{"formula": "Fm-3m Al(100) on P-43n Ag3PO4(100)", "xc": "r2SCAN+rVV10", "remark": "this method failed a lab check: work of separation", "work of separation [J/m^2]": 2.36}